Computed values

Sc6MgHf [P4/mmm] by r²SCAN → magnetic moment at the Hf site 0.08 μ_B
BaFe₄B₄ [P4₂/n] by r²SCAN → partial DOS of Ba 5d states at E_F per eV and Ba atom 0.11, partial DOS of Fe 3d states at E_F per eV and Fe atom 0.41, partial DOS of B 2p states at E_F per eV and B atom 0.077
Sc₂TiNi₂ [P4/mbm] by r²SCAN → Ti NQCC (absolute value) 19.1 MHz, Ti NQR frequency ν_NQR (highest line) 4.10 MHz, main component V_zz of the EFG tensor at Ni 6.54 ×10²¹ V/m², (V_xx − V_yy)/V_zz at the Ni site 0.42, Ni NQCC (absolute value) 25.6 MHz, Ni NQR frequency ν_NQR (highest line) 13.2 MHz
Ti₂CAs [P6₃/mmc] by r²SCAN → elastic constant C11 236 GPa, elastic constant C12 156 GPa, elastic constant C13 137 GPa, elastic constant C33 309 GPa, elastic constant C44 155 GPa
K₂ZnPt₂O₆ [C2/m] by r²SCAN → O 2p PDOS per atom integrated over occupied states 5.0, barycentre of the filled part of the O 2p band referenced to the valence band edge E_v -3.23 eV
GdNi4B [P6/mmm] by r²SCAN → spectral width of the indefinite-permittivity range 0.00 eV, ⟨ε_2^inter⟩ (800–2500 nm) 46
MgRhAu [Cmcm] by r²SCAN → N(E_F) with SOC 0.52 per eV per atom
GdAl₃ [R3̄m] by r²SCAN → unscreened plasma frequency 3.44 eV, rms band velocity at the Fermi level 5.25 ×10⁵ m/s, interconnect figure of merit ρλ 23.2 ×10⁻¹⁶ Ω m², plasma frequency along the direction where it is lowest 3.43 eV, Drude plasma energy (maximum over directions) 3.46 eV, ρλ along the most favorable axis 23.1 ×10⁻¹⁶ Ω m²
NbAsO₄ [Pna2₁] by r²SCAN → first-neighbor distance r(As–O) 1.77 Å, first-neighbor distance r(Nb–O) 1.84 Å
Na₂USnTe₄ [P2/m] by r²SCAN+rVV10 → net magnetization 0.091 T
La₇RuCl₁₂ [R3̄] by r²SCAN+rVV10 → average Bader volume per La atom 23.6 Å³, average Bader volume per Ru atom 32.8 Å³, average Bader volume per Cl atom 34.7 Å³
Sr₈Bi₅S [I4̄] by r²SCAN+rVV10 → average Bader volume per Sr atom 21.9 Å³, average Bader volume per Bi atom 55.9 Å³, average Bader volume per S atom 41.1 Å³
V₂PtC [P6₃/mmc] by r²SCAN → D(E_F) 0.56 per eV per atom
Y6P2Se3S [C2/m] by r²SCAN → Re ε_r at 633 nm wavelength -1.6, Im(ε) at 633 nm 2.7
Ca3ScIn4 [P4/mmm] by r²SCAN → elastic constant C11 60.1 GPa, elastic constant C12 34.9 GPa, elastic constant C13 37.8 GPa, elastic constant C33 55.6 GPa, elastic constant C44 44.2 GPa, elastic constant C66 44.4 GPa
K2Mg3Br8 [C2/m] by r²SCAN+rVV10 → formation enthalpy -1.78 eV per atom